Simulation summary

With rev-vdW-DF2, we obtain for the reaction CH3CH2OH* → CH3CH2O* + H* on Ir(111) precovered with 3.1 acac per nm² (1.61 nm² cell, acac: acetylacetonate) (remark: the layer has a lower arrangement that the search missed; the layer rearranges into a lower form than its reference; the search may have missed a lower arrangement of the layer) a transition-state O–H bond length for the bond being broken of 1.37 Å, a ν‡ (magnitude of the imaginary frequency, fixed slab) of 1091 cm-1, a q_Bader(ads) at the TS of -0.24 e and a zero-point energy contribution to the forward activation barrier of -0.23 eV.